Se-doped 2H-MoTe$_{2}$ (P63/mmc) with 2.08% of Te sites substituted (5.4×10²⁰ cm⁻³), bulk layered structure, periodically repeated neutral impurities, r2SCAN+rVV10 lattice of the pure host, spin-orbit coupling not included / LAK on r2SCAN+rVV10 geometries (remark: not checked against measurements) / cell volume times rms matrix element of the dopant potential between conduction states separated by 0.59 Å⁻¹ and lying 0.02 eV from the band edge 6 eV Å³
hydroxylated monoclinic HfO2(-111), with 2.3 terminal OH and 2.3 bridging OH per nm², band of the Hf-O stretch of OH bonded to Hf (one mode per cell) at the reacting site before the step O-H* + O-MoO2Cl* → (O)2MoO2* + HCl (earlier: MoO2Cl2 binds at O-H and loses Cl as HCl), 1.3 nm² cell / rev-vdW-DF2 (remark: not checked against measurements; other bonds also changed, which the equation doesn't show) / IR intensity per cell from the dynamic dipole normal to the surface 1.5 km/mol
amorphous indium gallium zinc oxide with an atomic ratio of In:Ga:Zn = 2:1:1, O atom (bonded to 3 In and 1 Ga; 3.41 Å from the defect) at interstitial H (charge -1; as H on metal; nearest metals In at 1.8 Å, In at 1.9 Å, Zn at 2.7 Å, Zn at 3.0 Å and In at 3.2 Å) / r2SCAN (remark: not checked against measurements; a learned potential made the glass; usually not the lowest form at this charge; without the cell's charged background, about 0.2 eV higher per unit of positive charge; with the core hole its sign may differ) / initial-state chemical shift of the O 1s binding energy from its mean in the defect-free film 0.36 eV / O 1s binding energy shift without final-state effects, relative to the same atom in the absence of the defect 0.16 eV
Ge(100)-(2×1) surface with one OH and one H per dimer (all OH on the same side of the dimer row), etch step (*Ge)2(*GeH)Ge(OH) + HCl(g) → (*Ge)2(*GeH)GeCl + H2O(g) (HCl replacing OH), the Ge whose 1.80 Å bond is severed, initially bonded to O (1.80 Å) and Ge (2.44, 2.45, 2.52 Å), simulation cell of 1.28 nm² / HSE06-D3(BJ)//r2SCAN+rVV10 with a CCSD(T) cluster correction (remark: not checked against measurements; a proton is already shared or passed in the adsorbed state) / ΔE$_{ads}$ prior to reaction (< 0 when bound) -0.56 eV